rev-vdW-DF2 gives the reaction CH3CHC(O)CHCCHCHC* → CH3CHC(O)CHC* + CHCHC* on Ru(0001) (remark: not checked against measurements) a ΔE of reaction with adsorbates at infinite separation of 0.23 eV.